At the r2SCAN+rVV10 with HSE06 band edges level, BaSnO₃ (110) [Pm-3m] with a RbHoS₂ (10-14) [R-3m] overlayer (remark: 4f levels left out) shows a ΔEv (film relative to the substrate) of 2.29 eV and a ΔEc (film relative to the substrate) of 2.86 eV. At the r2SCAN+rVV10 with HSE06 band edges level, R-3m Bi2Se3(0001) on Pm-3m BaZrO3(100) shows a ΔEv (film relative to the substrate) of 0.651 eV and a ΔEc (film relative to the substrate) of -3.81 eV. According to r2SCAN+rVV10 with HSE06 band edges, Fd-3m Co3O4(100) on Fd-3m Ge(100) has a ΔEv (film relative to the substrate) of -1.50 eV and a ΔEc (film relative to the substrate) of 1.03 eV. At the r2SCAN+rVV10 with HSE06 band edges level, CdS (0001)A [P6₃mc] with a GaSb (111)B [F-43m] overlayer shows a ΔEv (film relative to the substrate) of 1.82 eV and a ΔEc (film relative to the substrate) of 0.241 eV. At the r2SCAN+rVV10 with HSE06 band edges level, MgSiN₂ (010) [Pna2₁] with a Ga₂O₃ (01-12) [R-3c] overlayer shows a ΔEv (film relative to the substrate) of -0.889 eV and a ΔEc (film relative to the substrate) of -1.84 eV. At the r2SCAN+rVV10 with HSE06 band edges level, R-3 ZnTiO3(10-14) on R-3 MgTiO3(10-14), fit 2 shows a ΔEv (film relative to the substrate) of 0.417 eV and a ΔEc (film relative to the substrate) of -0.0884 eV. According to r2SCAN+rVV10 with HSE06 band edges, Ge (100) [Fd-3m] with a NdOCl (001) [P4/nmm] overlayer (remark: 4f levels left out) has a ΔEv (film relative to the substrate) of -2.42 eV and a ΔEc (film relative to the substrate) of 2.85 eV. According to r2SCAN+rVV10 with HSE06 band edges, AlInAs₂ (100) [P-4m2] [zincblende (110)] with a Ba₂ZrS₄ (001) [I4/mmm] overlayer, fit 2 has a ΔEv (film relative to the substrate) of -1.18 eV and a ΔEc (film relative to the substrate) of -1.21 eV. At the r2SCAN+rVV10 with HSE06 band edges level, WSe₂ (0001) [P6₃/mmc] with a LaCrO₃ (110) [Pnma] overlayer shows a ΔEv (film relative to the substrate) of -0.865 eV and a ΔEc (film relative to the substrate) of 2.13 eV. According to r2SCAN+rVV10 with HSE06 band edges, BaSe₃ (001) [P-42₁m] with an AlN (11-20) [P6₃mc] overlayer has a ΔEv (film relative to the substrate) of -1.40 eV and a ΔEc (film relative to the substrate) of 2.39 eV. At the r2SCAN+rVV10 with HSE06 band edges level, P63/mmc BN(0001) on C2/m In2Ge2O7(010) shows a ΔEv (film relative to the substrate) of 0.890 eV and a ΔEc (film relative to the substrate) of 2.53 eV. According to r2SCAN+rVV10 with HSE06 band edges, SrCuAs (11-20) [P6₃/mmc] with a BaF₂ (111) [Fm-3m] overlayer, fit 2 has a ΔEv (film relative to the substrate) of -6.78 eV and a ΔEc (film relative to the substrate) of 1.53 eV. At the r2SCAN+rVV10 with HSE06 band edges level, Ba₂PbO₄ (001) [I4/mmm] with a Bi₁₂SiO₂₀ (100) [I23] overlayer shows a ΔEv (film relative to the substrate) of 0.0186 eV and a ΔEc (film relative to the substrate) of 0.979 eV. At the r2SCAN+rVV10 with HSE06 band edges level, SrTiO₃ (100) [Pm-3m] with a Rb₂S (111) [Fm-3m] overlayer, fit 2 shows a ΔEv (film relative to the substrate) of 1.61 eV and a ΔEc (film relative to the substrate) of 1.23 eV. At the r2SCAN+rVV10 with HSE06 band edges level, ZnAl₂O₄ (100) [Fd-3m] with a KNiF₃ (100) [Pm-3m] overlayer shows a ΔEv (film relative to the substrate) of -0.890 eV and a ΔEc (film relative to the substrate) of -0.686 eV. According to r2SCAN+rVV10 with HSE06 band edges, SrCO₃ (001) [Pnma] with a MoSe₂ (0001) [P6₃/mmc] overlayer has a ΔEv (film relative to the substrate) of 0.561 eV and a ΔEc (film relative to the substrate) of -4.44 eV. At the r2SCAN+rVV10 with HSE06 band edges level, BaNb₂O₆ (010) [C222₁] with an YF₃ (010) [Pnma] overlayer shows a ΔEv (film relative to the substrate) of -3.05 eV and a ΔEc (film relative to the substrate) of 2.92 eV. At the r2SCAN+rVV10 with HSE06 band edges level, BaSi₂O₅ (100) [Pnma] with a ZnSe (111)A [F-43m] overlayer shows a ΔEv (film relative to the substrate) of 2.39 eV and a ΔEc (film relative to the substrate) of -1.95 eV. According to r2SCAN+rVV10 with HSE06 band edges, Tl₂PtCl₆ (110) [Fm-3m] with a SiGe (110) [F-43m] overlayer has a ΔEv (film relative to the substrate) of 2.22 eV and a ΔEc (film relative to the substrate) of 0.669 eV. At the r2SCAN+rVV10 with HSE06 band edges level, BaSnO₃ (100) [Pm-3m] with an Ag₂SO₄ (001) [Fddd] overlayer, fit 3 shows a ΔEv (film relative to the substrate) of 0.629 eV and a ΔEc (film relative to the substrate) of 1.21 eV. At the r2SCAN+rVV10 with HSE06 band edges level, ZrSiO₄ (110) [I4₁/amd] with a ScAl₃N₄ (010) [Cm] [wurtzite (11-20)] overlayer shows a ΔEv (film relative to the substrate) of 2.18 eV and a ΔEc (film relative to the substrate) of 0.733 eV. At the r2SCAN+rVV10 with HSE06 band edges level, Si (100) [Fd-3m] with a RbHgF₃ (110) [Pm-3m] overlayer, fit 4 shows a ΔEv (film relative to the substrate) of -1.31 eV and a ΔEc (film relative to the substrate) of -0.201 eV. According to r2SCAN+rVV10 with HSE06 band edges, Zr₃GeO₈ (001) [I-42m] with a Cu₂ZnGeS₄ (001) [I-42m] overlayer has a ΔEv (film relative to the substrate) of 4.11 eV and a ΔEc (film relative to the substrate) of 0.0588 eV. According to r2SCAN+rVV10 with HSE06 band edges, MoS₂ (0001) [P6₃/mmc] with an InF₃ (01-12) [R-3c] overlayer has a ΔEv (film relative to the substrate) of -4.79 eV and a ΔEc (film relative to the substrate) of 0.203 eV.